{"compound": "hexagonal KFe₆Co₆Ge₆", "space_group": "P-6", "method": "r2SCAN meta-GGA", "net moment [μB per atom]": 1.4}
{"compound": "tetragonal Zr₅In₁₂Sn₃", "space_group": "I4/m", "method": "DFT-LDA", "calculated band gap [eV]": 0.0}